PBEsol predicts that MgZrBi2 (R-3m) (+1% uniaxial strain along [0001], other dimensions held) has a density of states within about 0.2 eV of the Fermi energy of 0.453 states/eV per atom, a ⟨vF⟩ of 4.809 10⁵ m/s, an E_strained − E_unstrained of 0.745 meV per atom and a uniaxial normal stress (compression negative) of 0.800 GPa. LDA predicts that MoNbTiSi6 (P2) has a density of states within about 0.2 eV of the Fermi energy of 0.338 states/eV per atom. PBEsol gives rock-salt TiN (Fm-3m) (+1.5% uniaxial strain along [111]) a density of states within about 0.2 eV of the Fermi energy of 0.405 states/eV per atom, a ⟨vF⟩ of 7.288 10⁵ m/s, an E_strained − E_unstrained of 2.728 meV per atom and a uniaxial normal stress (compression negative) of 6.240 GPa. r2SCAN+rVV10 predicts that 1T-titanium diselenide (P-3m1) (2 GPa) has a density of states within about 0.2 eV of the Fermi energy of 0.226 states/eV per atom and a ⟨vF⟩ of 3.674 10⁵ m/s. PBE predicts that CdAg2Sn (Fm-3m) (12 GPa) has a density of states within about 0.2 eV of the Fermi energy of 0.313 states/eV per atom. PBEsol predicts that Rh3MoZr2 (R-3m) (ε_biax = +3% in the (0001) plane) has a density of states within about 0.2 eV of the Fermi energy of 1.026 states/eV per atom. LDA gives WTa2CN2 (Pm) (remark: doubtful) a density of states within about 0.2 eV of the Fermi energy of 0.148 states/eV per atom. PBEsol gives BiFeAsS (P4/nmm) a density of states within about 0.2 eV of the Fermi energy of 0.564 states/eV per atom, a spin polarization P close to the Fermi level of -40.12 % and a maximum local spin moment of 2.224 μ_B.